Computed values

## gas-phase dissociation ZnMe(OiPr) → ZnMe + OiPr
PBE0-D3(BJ)//ωB97X-D3(BJ) results
remark: not checked against measurements
bond cleavage energy at 0 K: 3.62 eV

## the gas-phase dissociation NHCl2 → NCl2 + H
r²SCAN-D4//ωB97X-D3(BJ) results
remark: not checked against measurements
bond cleavage energy at 0 K: 3.06 eV

## gas-phase dissociation BMe3(NCMe) → BMe2(NCMe) + CH3, NCMe: acetonitrile
ωB97M-V//ωB97X-D3(BJ) results
remark: not checked against measurements
bond cleavage energy at 0 K: 2.68 eV

## the gas-phase dissociation Ta(NtBu)(NEt2)2 → Ta(NEt2)2 + NtBu
PBE0-D3(BJ)//ωB97X-D3(BJ) results
remark: not checked against measurements
bond cleavage energy at 0 K: 5.87 eV

## unimolecular decomposition of CrOBr2(g) to CrOBr(g) and Br(g)
CCSD(T)//ωB97X-D3(BJ) results
remark: not checked against measurements; some of this molecule's thresholds have a large triples correction; spin-contaminated
bond cleavage energy at 0 K: 3.13 eV

## unimolecular gas-phase decomposition of C2F3I to CFI + CF2, parent molecule: trifluoroiodoethylene
CCSD(T)//ωB97X-D3(BJ) results
remark: not checked against measurements
bond cleavage energy at 0 K: 3.65 eV

## unimolecular decomposition of WBr4(g) to WBr3(g) and Br(g)
r²SCAN-D4//ωB97X-D3(BJ) results
remark: not checked against measurements
bond cleavage energy at 0 K: 3.49 eV

## gas-phase dissociation SnMe3(SiMe3) → SnMe3 + SiMe3
PBE0-D3(BJ)//ωB97X-D3(BJ) results
remark: not checked against measurements
bond cleavage energy at 0 K: 2.86 eV

## unimolecular gas-phase decomposition of SiH(NSi2H6) to SiH + NSi2H6
CCSD(T)//ωB97X-D3(BJ) results
remark: not checked against measurements
bond cleavage energy at 0 K: 4.69 eV

## Ta + I dissociation channel of the isolated TaI molecule
ωB97M-V//ωB97X-D3(BJ) results
remark: not checked against measurements; includes a large, rough spin-orbit shift; a ground state's spin is unsure; an atom's spin-orbit lowering may be too small
bond cleavage energy at 0 K: 2.17 eV

## unimolecular gas-phase decomposition of Pd(CO)3 to Pd(CO)2 + CO
PBE0-D3(BJ)//ωB97X-D3(BJ) results
remark: not checked against measurements
bond cleavage energy at 0 K: 0.79 eV

## gas-phase dissociation GaHEt2 → GaHEt + C2H5
B2GP-PLYP-D3(BJ)//ωB97X-D3(BJ) results
remark: not checked against measurements
bond cleavage energy at 0 K: 2.95 eV

## unimolecular gas-phase decomposition of GeCl(NH2)3 to GeCl(NH2)2 + NH2
CCSD(T)//ωB97X-D3(BJ) results
remark: not checked against measurements
bond cleavage energy at 0 K: 3.78 eV

## the gas-phase dissociation Ag(allyl) → Ag + allyl
r²SCAN-D4//ωB97X-D3(BJ) results
remark: not checked against measurements
bond cleavage energy at 0 K: 1.15 eV

## gas-phase dissociation ZnHMe → ZnH + CH3
PBE0-D3(BJ)//ωB97X-D3(BJ) results
remark: not checked against measurements
bond cleavage energy at 0 K: 3.02 eV

## gas-phase dissociation Hf(NMe2) → Hf + NMe2
CCSD(T)//ωB97X-D3(BJ) results
remark: not checked against measurements; an atom's spin-orbit lowering may be too small
bond cleavage energy at 0 K: 4.02 eV

## gas-phase dissociation B(CH2Ph)Cl2 → B(CH2Ph)Cl + Cl
B2GP-PLYP-D3(BJ)//ωB97X-D3(BJ) results
remark: not checked against measurements
bond cleavage energy at 0 K: 5.16 eV

## gas-phase dissociation BH(OMe)2 → B(OMe)2 + H
PBE0-D3(BJ)//ωB97X-D3(BJ) results
remark: not checked against measurements
bond cleavage energy at 0 K: 4.36 eV

## the gas-phase dissociation SiMe2(OEt) → SiMe(OEt) + CH3
ωB97M-V//ωB97X-D3(BJ) results
remark: not checked against measurements
bond cleavage energy at 0 K: 2.08 eV

## unimolecular decomposition of TeH(NCO)(g) to Te(NCO)(g) and H(g)
r²SCAN-D4//ωB97X-D3(BJ) results
remark: not checked against measurements
bond cleavage energy at 0 K: 2.52 eV

## unimolecular decomposition of FeOBr2(g) to FeBr2(g) and O(g)
PBE0-D3(BJ)//ωB97X-D3(BJ) results
remark: not checked against measurements
bond cleavage energy at 0 K: 2.20 eV

## unimolecular decomposition of SeBr2(g) to SeBr(g) and Br(g)
ωB97M-V//ωB97X-D3(BJ) results
remark: not checked against measurements
bond cleavage energy at 0 K: 1.89 eV

## the gas-phase dissociation CFBrI2 → CBrI2 + F
r²SCAN-D4//ωB97X-D3(BJ) results
remark: not checked against measurements
bond cleavage energy at 0 K: 4.19 eV

## gas-phase dissociation AlMe(OAc) → AlMe + OAc
ωB97M-V//ωB97X-D3(BJ) results
remark: not checked against measurements
bond cleavage energy at 0 K: 4.10 eV